formula, system, method, d_min(O_ads-Mg_surf) [Å], largest adsorption-induced change in O-H bond length [Å]
OH adsorbed on bare MgO(100), "coverage 0.71 per nm², intact", r²SCAN+rVV10, 2.21, -0.009